Computed values

Q: What does r2SCAN+D3(BJ)-ATM give for triclinic C4H8N2O2Se (space group P-1) (under 1.5 GPa)?
A: The hole mass (harmonic mean over directions) is 2.954 m_e.